DFT-r2SCAN predicts that Ag7 F12 Zn1 (R-3, no. 148) has a vibrational free energy at 50 K of 32 meV atom⁻¹, a vibrational free energy at 100 K of 26 meV atom⁻¹, a vibrational free energy at 200 K of 4 meV atom⁻¹, a vibrational free energy at 298 K of -28 meV atom⁻¹, a vibrational free energy at 600 K of -170 meV atom⁻¹ and a vibrational free energy at 1000 K of -418 meV atom⁻¹.
r2SCAN+U predicts that Ge1 In2 Ni1 O6 (R3, no. 146) has a vibrational free energy at 50 K of 67 meV atom⁻¹, a vibrational free energy at 100 K of 66 meV atom⁻¹, a vibrational free energy at 200 K of 58 meV atom⁻¹, a vibrational free energy at 298 K of 43 meV atom⁻¹, a vibrational free energy at 600 K of -40 meV atom⁻¹ and a vibrational free energy at 1000 K of -205 meV atom⁻¹.
DFT-r2SCAN predicts that Hf2TiN (Immm) has a vibrational free energy at 50 K of 47 meV atom⁻¹, a vibrational free energy at 100 K of 44 meV atom⁻¹, a vibrational free energy at 200 K of 29 meV atom⁻¹, a vibrational free energy at 298 K of 4 meV atom⁻¹, a vibrational free energy at 600 K of -111 meV atom⁻¹ and a vibrational free energy at 1000 K of -320 meV atom⁻¹.
r2SCAN+U predicts that Mg2 Mn1 O4 (Cmmm, no. 65) has a vibrational free energy at 50 K of 78 meV atom⁻¹, a vibrational free energy at 100 K of 78 meV atom⁻¹, a vibrational free energy at 200 K of 73 meV atom⁻¹, a vibrational free energy at 298 K of 63 meV atom⁻¹, a vibrational free energy at 600 K of -3 meV atom⁻¹ and a vibrational free energy at 1000 K of -145 meV atom⁻¹.